Computed values

Task: estimate the r2SCAN+rVV10 result for the reaction NH2N(CH3)2(g) → NH2* + N(CH3)2* (dissociative adsorption; NH2 goes to the N atom and N(CH3)2 to the Ga atom) at two top atoms that surface each other across a trough (bare Ga and bare N) on clean GaN(10-10) surface (cell cross-section 1.32 nm² parallel to the surface).
Answer: d(N–N) at the TS (bond formed) 1.91 Å, d(N–Ga) at the TS (bond formed) 1.98 Å, transition-state interatomic distance of the N–N bond broken in the reaction 2.05 Å and lower bound on the imaginary mode frequency at the first-order saddle point 383 cm-1

Task: estimate the r2SCAN+rVV10 result for the reaction triazole → C2H3N3* (with its ring open; triazole = 1,2,4-triazole) on bare molybdenum(110) (cell footprint 1.12 nm²).
Answer: N-N separation in the transition state, bond broken in the reaction 1.88 Å, lower bound on the saddle-point imaginary frequency 487 cm-1 and ZPE correction to the transition-state energy, relative to the separated reactants -0.16 eV